Simulation summary

Na₂SeO₄ (Cmcm), +0.75% uniaxial strain parallel to [010] | r2SCAN | reciprocal of the direction-averaged inverse hole effective mass: 3.230 m₀ | elastic strain energy: 0.433 meV atom⁻¹ | applied uniaxial stress (σ > 0 for tension): 0.604 GPa
CS₂ (P4₂/mnm), under biaxial strain of +0.75% in the (001) plane | rVV10 (remark: doubtful) | reciprocal of the direction-averaged inverse hole effective mass: 1.097 m₀
davemaoite (CaSiO₃) (Pm3̄m) | AM05 | reciprocal of the direction-averaged inverse hole effective mass: 0.863 m₀
Ni₂PtPdTi₄Si₄ (Pm) | TPSS | reciprocal of the direction-averaged inverse hole effective mass: 1.216 m₀
Mo₂PbK₂O₈ (R3̄m), lattice fixed to that of Tl₂PbMo₂O₈ | revTPSS | reciprocal of the direction-averaged inverse hole effective mass: 1.220 m₀
AlSbSe (P2₁/m), lattice fixed to that of AlAsSe | M11-L (remark: doubtful) | reciprocal of the direction-averaged inverse hole effective mass: 0.469 m₀
GaBi₃S₃Te₃ (Pm), lattice fixed to that of Bi₃SbS₃Te₃ | rev-vdW-DF2 | reciprocal of the direction-averaged inverse hole effective mass: 0.507 m₀
C6H8Cl4Hg2N2 (P-1) | r²SCAN+D3(BJ) | reciprocal of the direction-averaged inverse hole effective mass: 1.358 m₀ | shear modulus (VRH average): 6.05 GPa | polycrystalline Young's modulus (Hill): 15.71 GPa | Poisson's ratio ν_H in the Hill approximation: 0.299